Ir1 Ni1 O3 in P-1 by r2SCAN+U → calculated electronic band gap 0.4 eV
Sr2YAlO5 in P21 by DFT (r2SCAN) → formation enthalpy -3.4 eV atom⁻¹